{"formula": "gas-phase ion-pair formation e⁻ + NHiPr → MeCH=NH⁺ + CH3⁻ + e⁻", "case": "parent molecule: isopropylaminyl radical", "xc": "B2GP-PLYP-D3(BJ)//ωB97X-D3(BJ)", "remark": "not checked against measurements", "thermochemical onset at 0 K [eV]": 10.08}
{"formula": "gas-phase dissociative ionization e⁻ + SnCl2(NHMe2) → SnCl(NHMe2)⁺ + Cl + 2 e⁻", "xc": "B2GP-PLYP-D3(BJ)//ωB97X-D3(BJ)", "remark": "not checked against measurements", "thermochemical onset at 0 K [eV]": 10.08}
{"formula": "gas-phase dissociative ionization e⁻ + MoCp(OH)2 → Mo(OH)2⁺ + Cp + 2 e⁻", "xc": "ωB97M-V//ωB97X-D3(BJ)", "remark": "not checked against measurements; a ground state's spin is unsure", "thermochemical onset at 0 K [eV]": 10.66}
{"formula": "gas-phase dissociative ionization e⁻ + PH2(OSiMe3) → PH2 + OSiMe3⁺ (rearranged) + 2 e⁻", "xc": "r2SCAN-D4//ωB97X-D3(BJ)", "remark": "not checked against measurements", "thermochemical onset at 0 K [eV]": 9.80}
{"formula": "the gas-phase dissociative ionization e⁻ + ZnS → Zn + S⁺ + 2 e⁻", "xc": "CCSD(T)//ωB97X-D3(BJ)", "remark": "not checked against measurements", "thermochemical onset at 0 K [eV]": 11.66}
{"formula": "W⁺ production in the gas phase through e⁻ + WBr → W⁺ + Br + 2e⁻", "xc": "r2SCAN-D4//ωB97X-D3(BJ)", "remark": "not checked against measurements; includes a large, rough spin-orbit shift", "thermochemical onset at 0 K [eV]": 11.56}
{"formula": "gas-phase dissociative electron attachment e⁻ + EtCOOH → CH3CH2CO2⁻ + H", "case": "parent molecule: propionic acid", "xc": "B2GP-PLYP-D3(BJ)//ωB97X-D3(BJ)", "remark": "not checked against measurements", "thermochemical onset at 0 K [eV]": 1.34}
{"formula": "gas-phase dissociative electron attachment e⁻ + S(OH)(OEt) → S(OEt) + OH⁻", "xc": "PBE0-D3(BJ)//ωB97X-D3(BJ)", "remark": "not checked against measurements", "thermochemical onset at 0 K [eV]": 1.46}
{"formula": "the gas-phase ion-pair formation e⁻ + TaH2Cl → TaHCl⁺ + H⁻ + e⁻", "xc": "B2GP-PLYP-D3(BJ)//ωB97X-D3(BJ)", "remark": "not checked against measurements", "thermochemical onset at 0 K [eV]": 10.08}
{"formula": "formation of the CHBr⁺/I⁻ ion pair in electron collisions with free CHBrI molecules", "xc": "PBE0-D3(BJ)//ωB97X-D3(BJ)", "remark": "not checked against measurements", "thermochemical onset at 0 K [eV]": 8.55}
{"formula": "gas-phase dissociative electron attachment e⁻ + SnMe(CF3) → Sn(CF3)⁻ + CH3", "xc": "PBE0-D3(BJ)//ωB97X-D3(BJ)", "remark": "not checked against measurements", "thermochemical onset at 0 K [eV]": 0.66}
{"formula": "gas-phase ion-pair formation e⁻ + SiEt(OMe)3 → SiEt(OMe)2⁺ + OCH3⁻ + e⁻", "xc": "r2SCAN-D4//ωB97X-D3(BJ)", "remark": "not checked against measurements", "thermochemical onset at 0 K [eV]": 9.48}